Calculated properties

[DD-r2SCAN] beta-Ga₂O₃ in No. 12, Zn-on-Ga substitution, ground-state configuration in each charge state (remark: not checked against measurements): (0/1+) CTL above the VBM = 1.31 eV, pressure coefficient of the (+1/0) transition level relative to the valence band maximum = -14 meV/GPa, rate of change with pressure of EC − ET for the (+1/0) level = 59 meV/GPa
[one-shot HSE06 on r2SCAN+rVV10 orbitals and geometries] Pca2_1 ZrO₂ (101) slab in vacuum (4 cation layers), bulk polarization along c, pristine surfaces (remark: not checked against measurements; the k-mesh can miss a band edge): χ (bulk CBM, P⁺ surface) = 0.98 eV, electron affinity (EA) based on the bulk conduction band edge, on the face with negative polarisation charge = 1.96 eV
[CCSD(T)//ωB97X-D3(BJ)] gas-phase dissociative electron attachment e⁻ + BMe2(OH2) → BMe(OH2) + CH3⁻ (remark: not checked against measurements; a ligand is only loosely held, with no true bond): thermochemical reaction threshold ΔE(0 K) = 3.02 eV
[unimolecular rate theory on r2SCAN-D4//PBE0-D3(BJ)] gaseous CF4, 10 Pa in 100 Pa of N2 (remark: the same calculation in ωB97M-V missed its lab check on main-group rates): log10 of the upper-bound overall first-order rate of one-step unimolecular decomposition in s⁻¹ at 100 °C = -56.9, log10 of the upper-bound overall first-order rate of one-step unimolecular decomposition in s⁻¹ at 200 °C = -41.7, log10 of the upper-bound overall first-order rate of one-step unimolecular decomposition in s⁻¹ at 300 °C = -31.8, log10 of the upper-bound overall first-order rate of one-step unimolecular decomposition in s⁻¹ at 400 °C = -25.0
[PBEsol on r2SCAN geometries] IrSi in No. 62, [010](101) slip, interplanar spacing at the slip plane 1.69 Å, lattice parameters b < a < c (remark: not checked against measurements): unstable SFE with both in-plane and out-of-plane relaxation = 1029 mJ/m²
[r2SCAN on r2SCAN+rVV10 geometries] 0.25 ML O(fcc)/Ir(111)-(2×2), surface Ir atom (bonded to O and 9 Ir, and to O of the adsorbate; 1.1 Å below the adsorbate-free surface's top heavy atom; one of 2 alike) beside intact adsorbed O3, adsorbed at a surface density of 0.98 × 10¹⁴ per cm² (remark: at best metastable, as a reacted form is lower): ground-state QTAIM charge of Ir = 0.40 e, Bader atomic charge q(Ir) in the core-hole final state, hole charge counted = 0.22 e
[HSE06 (relaxed in HSE06)] interstitial Cl in amorphous In-Zn-O with an In/Zn atomic ratio of 1/1, where at net charge -1 it sits as a chloride ion forming a 2.41 Å Cl–In bond plus 2.61 Å and 2.80 Å Cl–Zn bonds, electron chemical potential at the CBM, referred to (1/2)Cl₂ (remark: a learned potential made the glass; not checked against measurements; one site in one model): energy of formation for charge state -1 = -0.91 eV
[scalar-relativistic Hartree-Fock] an isolated pair of neutral I and Os atoms, lowest electronic state found, spin-unrestricted (remark: unlike r2SCAN's): net unpaired electron count at an internuclear distance of 0.6 Å = 3, net unpaired electron count at an internuclear distance of 0.7 Å = 3, net unpaired electron count at an internuclear distance of 1.2 Å = 1, net unpaired electron count at an internuclear distance of 1.5 Å = 3, net unpaired electron count at an internuclear distance of 2.2 Å = 5, net unpaired electron count at an internuclear distance of 2.4 Å = 5
[HSE06 hybrid DFT] SiO₂/4H-SiC(11̄00) interface, O atom (bonded to 1 C at 1.47 Å and 1 Si at 1.65 Å with an angle of 128°; 1.2 Å into the amorphous SiO2 from the interface) in a stack (remark: one small model of the interface): IAO partial charge on O in the ground state = -0.66 e
[r2SCAN meta-GGA] diamond cubic Si, substitutional Au complexed with F at an interstitial site, C1 geometry, q = 0 (remark: the ground state's spin is unsure; further local modes may be missing): defect bond length d_F-Si from a single-k-point calculation in the 64-site supercell = 1.620 angstrom, total spin moment m_spin = 2 μB
[PBEsol + Landauer transport] Σ37 (610)[001] symmetric tilt grain boundary in rock-salt TiN (remark: the same calculation in r2SCAN missed its lab check on pure metals' clean boundaries): specific resistance = 1.60 fΩ m², average reflection probability R = 64.7 %, areal Landauer conductance = 0.4041 ×10¹⁵ S/m²
[ωB97M-V/SMD//B3LYP-D4 with 12 explicit outer waters plus a DLPNO-CCSD(T) correction found without them] loss of H⁺ from [Ge(H₃SiO₄)(OH)₄]⁻ to give [Ge(H₂SiO₄)(OH)₄]²⁻ in aqueous solution, ligand, in any protonation state: silicate (remark: the same calculation in ωB97M-V/SMD missed its lab check; the method's mean absolute error on like measurements is 1.9 log units): pKa (25 °C) = 11.1
[r2SCAN with HSE06 band edges] hexagonal La2O3 in P-3m1, interstitial Ni, in the growth that favours it most, with chemical potentials relative to the elements of 0 eV for Ni (remark: a lower state may be missing; an unsure finite-size correction; not checked against measurements): E_form at the VBM (q = +4) = -3.83 eV
[ωB97M-V//ωB97X-D3(BJ)] gas-phase dissociation SiCpMe⁻ (rearranged) → SiMe + Cp⁻ (remark: not checked against measurements): reaction energy for dissociation at 0 K = 1.47 eV
[HSE06 on r2SCAN+rVV10 geometries] tetragonal (P42/nmc) ZrO2 with Sn on 3.12% of the cation sites and uncompensated vacancies on 1.56% of the O sites, stress-free, one quasi-random Zr31SnO63 cell (remark: not checked against measurements): calculated electronic band gap (counting any defect levels) = 3.95 eV
[DD-PBE0 on HSE06 geometries] α-quartz SiO2 in P3221, Cu on Si's site, charge -2, spin 1/2, about C2 symmetry, nucleus: Si with 4 O at 1.59 to 1.62 Å, 5.94 Å from the atom with the most spin, mean of 2 alike (remark: the isotropic part lacks core polarization): isotropic hyperfine constant a(²⁹Si) = -0.37 MHz, ²⁹Si anisotropic hyperfine parameter b (with A∥ = a + 2b) = -0.10 MHz
[rev-vdW-DF2] CHCHCCHC adsorbed on Ni(111) (remark: this method missed its lab check): formation energy relative to CH₄(g) and H₂(g) = 5.66 eV
[DFT-LDA] wz-GaN:Mg,Ta with 8.33% Mg and 4.17% Ta as percentages of all cation sites, zero stress, one Ga₄₂Mg₄Ta₂N₄₈ special quasirandom structure (SQS) (remark: the same calculation in r2SCAN+rVV10 missed its lab check): basal-plane high-frequency permittivity ε∞,11, 3 ∥ c = 5.75, εzz^∞ (z ∥ c) = 5.96
[B2GP-PLYP-D3(BJ)//ωB97X-D3(BJ)] the gas-phase dissociative ionization e⁻ + MnI(CO)5 → Mn(CO)5⁺ + I + 2 e⁻ (remark: not checked against measurements): thermochemical reaction threshold ΔE(0 K) = 10.25 eV
[scalar-relativistic Hartree-Fock] neutral S atom interacting with a neutral Zr atom in vacuum, lowest-lying state found, measured from the free-atom dissociation limit (remark: not checked against measurements): pair potential V(r) at r = 0.5 Å = 1219.0 eV, pair potential V(r) at r = 0.6 Å = 696.8 eV, pair potential V(r) at r = 0.7 Å = 434.6 eV, pair potential V(r) at r = 0.8 Å = 284.0 eV, pair potential V(r) at r = 0.9 Å = 187.0 eV, pair potential V(r) at r = 1 Å = 121.3 eV
[ωB97X-D3(BJ)] the reactant complex of the gas-phase reaction Si(CH3)3(OCH3) + Si(OH)3(Si(OH)3) → Si(CH3)3(Si(OH)3) + Si(OH)3(OCH3), singlet; second reactant: a molecular model of an oxygen vacancy, which is an Si-Si bond; surface modeled: silica: ΔS(298 K, 1 bar) relative to separated reactants = -184.6 J/(mol K), sum of Hirshfeld charges on the atoms of the first reactant = 0.15 e
[optB88-vdW on rev-vdW-DF2 geometries] pristine Cu(111), ordered monolayer of the thiol C11H24OS (R-SH → RS* + ½ H2, R = 11-hydroxyundecyl) (remark: this kind of calculation missed its lab check; without the metal adatoms that real thiolates bind): coverage Γ of lowest E per molecule (tested at 3.64, 4.55 and 5.21) = 5.21 molecules/nm²
[PBEsol + Landauer transport] C at the asymmetric 31° grain boundary (-5 -3 4)/(-3 2 1) in θ-CuAl2, lowest arrangement found, 3.63 solute atoms per nm² (remark: the same calculation in r2SCAN missed its lab check on pure metals' clean boundaries; the solute changed the boundary's structure; a lower structure may exist): excess specific resistance relative to the clean boundary = 0.225 fΩ m², specific resistance = 1.16 fΩ m², R̄ (incident from (5̄ 3̄ 4) grain) = 53.8 %, R̄ (incident from (3̄ 2 1) grain) = 52.4 %, areal Landauer conductance = 0.4593 ×10¹⁵ S/m²
[r2SCAN meta-GGA] Si-for-Al substitution at the Σ5 (310)[001] symmetric tilt grain boundary in RhAl of CsCl type, preferred segregation site, areal solute density 1/0.84 nm⁻²: shortest Si-Rh distance from the solute = 2.42 angstrom, shortest Si-Al distance from the solute = 2.59 angstrom, Voronoi volume VV of solute Si = 13.5 Å³